| Crystal | Symmetry | Method | net spin moment [μB per atom] |
|---|---|---|---|
| CrMoO3 | R3c | r2SCAN+U | 0.00 |
| KVF6 | Fm-3m | r²SCAN | 0.00 |
| LiNiCrO3 | C2/m | r2SCAN+U | 0.00 |
| V3Ni12Rh8B6 | Fm-3m | r²SCAN | 0.00 |
| Na13Ca2U2P3 | R-3m | r²SCAN | 0.00 |
| Si(OH)4 | I-4 | r2SCAN+rVV10 | 0.00 |
| CsAgCl2 | I4/mcm | r²SCAN | 0.00 |
| AsClF6 | P1 | rev-vdW-DF2 | 0.00 |
| CaCoF5 | C2/c | r2SCAN+U | 0.00 |
| La2Mn2Ti2O11 | Cm | r²SCAN | 0.00 |
| KIrS2 | R-3m | r2SCAN+rVV10 | 0.00 |
| Sc2Au2Pb | P4/mbm | r²SCAN | 0.00 |